With r2SCAN ΔSCF on r2SCAN+rVV10 geometries, we obtain for a surface Cu atom (bonded to 9 Cu, and to Al of the adsorbate; level with the adsorbate-free surface's top heavy atom; one of 3 alike) beside reacted Al2Cl6 (split into Al2Cl5 (on Cu) and Cl (on Cu)) on bare Cu(111) (coverage 1.14 per nm²) (remark: its lab check passed, but had no case like this; other products may be lower) a Cu 2p3/2 binding energy (referenced to the Fermi level, calibrated to one measured line) of 932.82 eV, a Cu 2p3/2 binding energy shift relative to the substrate peak of 0.02 eV, a ΔBE_initial(Cu 2p3/2) vs. substrate peak of -0.04 eV and a core-hole screening contribution to the Cu 2p3/2 BE shift relative to the substrate signal of 0.06 eV.